DFT results

CH3C(C)CH2 adsorbed on the Mo(110) surface
functional: rev-vdW-DF2
nearest surface Mo distance from adsorbate C: 2.08 angstrom
nearest surface Mo distance from adsorbate H: 2.05 angstrom
longest C–C bond in the adsorbed species: 1.50 angstrom
longest C–H bond in the adsorbed species: 1.15 angstrom

1,2,4-triazole adsorbed on bare β-Mo2N(001), 0.69 intact molecules per nm²
functional: vdW-DF2
remark: the surface is metastable, as it has a lower form
minimum C-Mo distance between adsorbate C and surface Mo: 2.29 angstrom